DFT results

1. atomic N adsorbed on β-Si3N4(0001) with 6.0 Cl and 6.0 NH per nm², 0.67/nm² coverage: RPBE-D3//r2SCAN+rVV10 (remark: not checked against measurements; at best metastable, as a reacted form is lower in r2SCAN+rVV10; a bond of the surface opens) adsorption energy (negative if bound) -1.21 eV, adsorption energy relative to ½ N2 3.85 eV
2. Ti(NMe2)4 adsorbed on bare GaAs(110), not dissociated, surface concentration 0.74E14 cm-2: rev-vdW-DF2//r2SCAN+rVV10 (remark: the same calculation in r2SCAN+rVV10 missed its lab check) adsorption energy (negative if bound) -1.04 eV
3. SiMe3(NMe2) adsorbed on bare Si(111), with adatoms and rest atoms (2×2), coverage 0.65 per nm², intact: RPBE-D3//r2SCAN+rVV10 (remark: the same calculation in r2SCAN+rVV10 missed its lab check) adsorption energy (negative if bound) -1.23 eV
4. GeCl4/m-HfO2(-111) (clean surface), not dissociated, surface concentration 0.76E14 cm-2: ωB97M-V//r2SCAN+rVV10 (remark: not checked against measurements; at best metastable, as a reacted form is lower in r2SCAN+rVV10) adsorption energy (negative if bound) -1.91 eV